Calculated properties

A (103)-oriented surface of CuAlSi2As4 (No. 82) was studied in DFT-r2SCAN (remark: may be polar), where its surface energy equals 0.89 J m⁻².

Within DFT-r2SCAN, the (21-1) surface of Pd3Si2 (P21/m) is found to have a vacuum work function of 4.84 eV.

The (01-12) surface of Ag3BiO3 (R3c) was studied in r²SCAN+rVV10, where its surface energy equals 0.76 J m⁻².

BeSiAsP (Pmm2) (temperature: 300) was studied in Boltzmann equation in PET-MAD, on a structure that the potential relaxed and DFT didn't, where its isotropic average of the lattice thermal conductivity κl at 300 K from MLP-based BTE calculations equals 120.36 W m-1 K-1, its highest principal lattice thermal conductivity at 300 K from the Peierls–Boltzmann equation with a machine-learned force field equals 144.91 W m-1 K-1, its MLIP-BTE phonon thermal conductivity at 300 K, minimised over all directions equals 85.34 W m-1 K-1, its ratio of largest to smallest principal lattice thermal conductivity at 300 K from the phonon Boltzmann equation with a machine-learnt potential equals 1.70, its Tr(κL)/3 of the isotope-pure crystal at 300 K from the phonon Boltzmann equation with an ML interatomic potential equals 121.60 W m-1 K-1 and its mean relative phonon linewidth at 300 K (BTE, machine-learning potential) equals 0.30 %.

WSeS (R3m) (carriers: holes) was studied in a model fitted to full electron-phonon transport (PBEsol, on bands fitted to HSE06's, with spin-orbit coupling), where its p-type PF_max (averaged over directions, model fitted to full electron-phonon matrix elements) equals 38 μW/(cm K²).

Within DFT-r2SCAN, La3GaO6 (Cmc21) is found to have a bulk modulus B of 124 GPa.

UWO6 (P21/c) was studied in r²SCAN+U, where its bulk modulus B equals 19 GPa.

K2BeGeS4 (No. 5) was studied in DFT-r2SCAN, where its formation energy equals -1.11 eV per atom.

A (101)-oriented surface of Mg5Ga3 (No. 140) was studied in DFT-r2SCAN, where its surface energy equals 0.68 J m⁻².

BaAg6Al2 (No. 12) was studied in DFT-r2SCAN, where its magnetic moment per atom equals 0.00 μ_B/atom.

Within DFT-r2SCAN, Li4Ti4O7N (Pmm2) is found to have a max. atomic moment of 0.34 Bohr magnetons, a magnetization of 0.05 T, an absolute value of the spin polarization at EF of 1 % and an energy by which FM order is favored over the best competing order of -11.8 meV per magnetic atom.

La2InH (P4/nmm) (spin-orbit: if heavy) was studied in linear response in r²SCAN (remark: relaxed again to a volume 9% larger than its try's), where its λep (r2SCAN, with any SOC correction) equals 0.27.

Sr3Lu4O9 (No. 10) was studied in r²SCAN0, where its calculated direct gap Eg^dir equals 5.43 eV, its density equals 6.34 g/cm3 and its E_hull (compound itself excluded from the hull) equals 182 meV atom⁻¹.

Within DFT-HSE06, CaMg2(PO4)2 (No. 147) is found to have a calculated direct gap Eg^dir of 6.82 eV.

Li2TiOF4 (No. 62) was studied in r²SCAN+rVV10, where its atomic volume equals 11.8 Å³ per atom.

Within DFT-r2SCAN, KYHf2N4 (No. 166) is found to have a formation energy of -1.69 eV per atom.

AgZnBeAlSe4 (I-4) was studied in DFT-HSE06, where its formation energy equals -0.81 eV per atom.

Within r²SCAN+U, La8Cu7O19 (P-1) is found to have a modulus of rigidity of 65 GPa and a Young's modulus of 170 GPa.

A (11-20)-oriented surface of LaPd2Cd3 (No. 191) was studied in DFT-PBEsol, where its surface energy equals 0.96 J m⁻².

Within r²SCAN+rVV10, RbScS2 (No. 194) is found to have a formation energy of -2.02 eV per atom.

Within r²SCAN+rVV10, DyInI3Br (No. 2) (remark: 4f moments left out) is found to have a magnetic moment per atom of 0.00 μ_B/atom.

Within r²SCAN+rVV10, Cs2In2O3 (No. 30) is found to have a formation energy of -1.54 eV per atom.

A (11-20)-oriented surface of Zn2ZrTiN4 (No. 156) was studied in DFT-PBEsol, where its surface energy equals 1.43 J m⁻².

Within DFT-r2SCAN, LiCa3Al6O12 (No. 186) is found to have a bulk modulus B of 49 GPa.